According to DD-PBE0 on HSE06 geometries, a pair made of Sr on the Zr site and the O vacancy in monoclinic ZrO$_{2}$ (defect charge -1, S = 1/2, O position (3 × Zr, d$_{avg}$ = 2.09 Å), ~C1 point symmetry) has a total spin population on the O atoms of 0.29 electrons, a total spin population on the Sr atoms of 0.15 electrons and a total spin population on the Zr atoms of 0.56 electrons.